- Li2TiMoO6 [R3], -1.5% biaxial strain in the (11-20) plane: PET-OMAD-S+D3(BJ) (machine-learned potential) volume per atom 9.5 Å^3/atom
- Pb2TiHfO6 [Amm2], at 6 GPa: PBEsol volume per atom 12.7 Å^3/atom
- CoCuSn2 [P-3m1], -1.6% biaxial strain in the (11-20) plane: optB86b-vdW volume per atom 17.4 Å^3/atom
- MgFeO2 [P4/mmm]: PET-OMat-S (machine-learned potential) volume per atom 11.2 Å^3/atom